With DFT-r2SCAN, we obtain for Ag2Au2BaMg6 [Amm2] a volume of 22.1 Å³ per atom.